Simulation summary

With TASK, we obtain for a Si vacancy with added 4 H near the interface of nitrided SiO2 on 4H-SiC(11-20) (2.2 Å into the 4H-SiC from interface 1) (remark: one site in one model; shallow levels aren't counted) a stable charge across the gap of 4H-SiC of 0.00 e.